Simulation summary

Crystal, Space group, System, Theory, Remark, Result
AlB2-type ZrB2, -, Fe interstitial (Fe_{i}), DFT-r2SCAN, -, binding energy of one added Fe atom -7.90 eV; volume that one added Fe atom takes up 19.0 Å³; change of the cell's net moment with one Fe atom added 0.00 μB
Hf3Al3C5, P63/mmc, Fe interstitial (Fe_{i}), DFT-r2SCAN, -, binding energy of one added Fe atom -4.31 eV; volume that one added Fe atom takes up 7.2 Å³; change of the cell's net moment with one Fe atom added 1.45 μB
cubic TiAl3, -, Fe interstitial (Fe_{i}), DFT-r2SCAN, -, binding energy of one added Fe atom -1.91 eV; volume that one added Fe atom takes up 14.1 Å³; change of the cell's net moment with one Fe atom added 0.00 μB
Zr5CN4, R-3m, Fe interstitial (Fe_{i}), DFT-PBEsol, -, binding energy of one added Fe atom -5.03 eV; volume that one added Fe atom takes up 14.8 Å³; change of the cell's net moment with one Fe atom added 0.00 μB
Fe7Co, Im-3m, interstitial Fe, DFT-r2SCAN, with the framework broken, binding energy of one added Fe atom -5.01 eV
wurtzite InP, P63mc, interstitial Fe, r2SCAN+rVV10, -, binding energy of one added Fe atom -2.53 eV; volume that one added Fe atom takes up 7.1 Å³; change of the cell's net moment with one Fe atom added 2.01 μB
Cr5N6, P63/mcm, Fe interstitial (Fe_{i}), DFT-r2SCAN, may include the filling of a band, binding energy of one added Fe atom -0.83 eV
Cd4TeSe3, P-43m, interstitial Fe, r2SCAN+rVV10, may include the filling of a band, binding energy of one added Fe atom -2.75 eV
RuO3, P6322, Fe interstitial (Fe_{i}), DFT-r2SCAN, -, binding energy of one added Fe atom 5.26 eV; volume that one added Fe atom takes up 8.2 Å³; change of the cell's net moment with one Fe atom added 3.65 μB
Hf7As4, C2/m, Fe interstitial (Fe_{i}), DFT-r2SCAN, -, binding energy of one added Fe atom -1.00 eV; volume that one added Fe atom takes up 9.9 Å³; change of the cell's net moment with one Fe atom added -3.3 μB
Sc5Zr3N8, R-3m, Fe interstitial (Fe_{i}), DFT-r2SCAN, -, binding energy of one added Fe atom -6.69 eV; volume that one added Fe atom takes up 14.7 Å³; change of the cell's net moment with one Fe atom added 0.98 μB
Zr6O2N, Pnnm, Fe interstitial (Fe_{i}), DFT (LDA), -, binding energy of one added Fe atom -1.85 eV; volume that one added Fe atom takes up 12.7 Å³; change of the cell's net moment with one Fe atom added 0.00 μB
ordered Mg0.2Zn0.8Te, P3m1, Fe interstitial (Fe_{i}), r2SCAN+rVV10, "with one Zn atom pushed out of its site, with the framework broken", binding energy of one added Fe atom -2.71 eV
NaGaO2, Pbca, Fe interstitial (Fe_{i}), DFT-r2SCAN, -, binding energy of one added Fe atom -4.22 eV; volume that one added Fe atom takes up 17.0 Å³; change of the cell's net moment with one Fe atom added 3.59 μB
ordered Cd0.8Zn0.2O, R3m, Fe interstitial (Fe_{i}), DFT-r2SCAN, "may include the filling of a band, with the framework broken", binding energy of one added Fe atom 0.20 eV
Ca2Hf7O16, R-3, Fe interstitial (Fe_{i}), DFT-r2SCAN, -, binding energy of one added Fe atom -4.46 eV; volume that one added Fe atom takes up 7.9 Å³; change of the cell's net moment with one Fe atom added 2 μB